Computed values

According to r2SCAN, tetragonal Zn2Ag2Ba in I4/mmm has a bulk modulus B0 of 51 GPa.
According to r2SCAN, VCr2B6 in P6/mmm has a bulk modulus B0 of 250 GPa.